Simulation summary

Within r2SCAN meta-GGA, Li_i diffusion in hexagonal TiB2 in P6/mmm is found to have a Bader charge of Li (in the lowest state) of 0.75 e, a magnetic moment of Li (in the lowest state) of 0 μB, a relaxation volume (in the lowest state) of 8.7 Å³, a shortest Li-B distance (in the lowest state) of 1.83 Å and a shortest Li-Ti distance (in the lowest state) of 1.97 Å.